First-principles data

compound & space group & case & functional & remark & formation energy with Fermi level in mid gap [eV] \\
\hline
ZnTe & F-43m & As on Te's site, in the growth that favours it most & r2SCAN+rVV10 with HSE06 band edges & - & -0.16 \\
SrSc$_{2}$(SeO$_{3}$)$_{4}$ & P-1 & Li at the Sr position (LiSr), growth conditions most conducive to defect formation & r2SCAN with HSE06 band edges & further charges may be stable & -0.13 \\
copper phosphide Cu$_{2}$P$_{7}$ & C2/m & vacancy on the Cu sublattice (VCu), 4i, frac. coords. 0.38 0 0.21, growth conditions minimizing the defect's E$_{form}$ & r2SCAN with HSE06 band edges & - & 0.45 \\
Ca2MgWO6 & P21/c & Li on Ca's site, in the growth that favours it most & r2SCAN with HSE06 band edges & - & 0.77 \\
cubic lanthanum oxide & Ia-3 & Zr at the La position (ZrLa), Wyckoff position 8a at (0, 0, 0), chemical potentials most favourable to the defect & r2SCAN with HSE06 band edges & - & -0.97 \\
MgHgSn2As4 & I-4 & Li on Hg's site, in the growth that favours it most & r2SCAN+rVV10 with HSE06 band edges & - & 0.52 \\
Cd3SeS2 & Fdd2 & F on S's site, site 8a at 0 0 0.63, in the growth that favours it most & r2SCAN+rVV10 with HSE06 band edges & further charges may be stable & 0.51 \\
bismuth indium sulfide BiInS$_{3}$ & Pnma & interstitial S (S$_{\mathrm{i}}$), growth conditions most conducive to defect formation & r2SCAN+rVV10 with HSE06 band edges & further charges may be stable & 1.11 \\
PtOF$_{2}$ & Pca2$_{1}$, #29 & terbium substituting for platinum, reservoirs: phases into which the host would decompose & r2SCAN+rVV10 with HSE06 band edges & further charges may be stable & 3.45 \\
tungsten molybdenum selenide WMoSe$_{4}$ & P-6m2 & N at the Se position (NSe), 2h position, fractional coordinates 1/3, 2/3, 0.13, in the growth environment where the defect forms most easily & r2SCAN+rVV10 with HSE06 band edges & - & 1.13 \\
Ca2PtSnO6 & P21/c & Li on Ca's site, in the growth that favours it most & r2SCAN with HSE06 band edges & further charges may be stable & 0.89 \\
Cu2BeSiTe4 & I-42m & Si on Be's site, in the growth that favours it most & r2SCAN+rVV10 with HSE06 band edges & - & 1.43 \\